Calculations on W on Hf's site in HfO2 (Pca21) (charge +1, spin 1/2, about C1 symmetry, nucleus: Hf with 7 O at 2.02 to 2.24 Å, 3.39 Å from the atom with the most spin) with HSE06 (remark: hardly checked against measurements for such a metal; the electron may be partly the host's own; the isotropic part lacks core polarization) yield an A_iso(¹⁷⁷Hf) of 13.0 MHz and a dipolar ¹⁷⁷Hf hyperfine coupling constant T (A∥ = a_iso + 2T) of 0.62 MHz.